First-principles data

With r2SCAN+D4, we obtain for monoclinic AlMo3Si2ON8H3 (Cm) a volume per atom of 9.8 Å³ per atom.
Calculations on tetragonal MnIn2 (P4/mmm) with r2SCAN yield a volume per atom of 22.6 Å³ per atom.
Calculations on AgCuI2 (I-42d) with HSE06+D3 yield a volume per atom of 29.9 Å³ per atom.
With r2SCAN+rVV10, we obtain for monoclinic GeSi4H2Br (C2/m) a volume per atom of 20.7 Å³ per atom.
With r2SCAN, we obtain for rhombohedral Fe15Co12Cu2Ga3 (R-3m) a volume per atom of 11.8 Å³ per atom.
Calculations on monoclinic Ni5Mo7O26 (P2) with r2SCAN+U+rVV10 yield a volume per atom of 11.8 Å³ per atom.
With r2SCAN, we obtain for tetragonal Ba2MgZnAs2F2 (P-4m2) a volume per atom of 22.3 Å³ per atom.
Calculations on orthorhombic LiSi2N3 (Cmc2_1) with HSE06 yield a volume per atom of 9.7 Å³ per atom.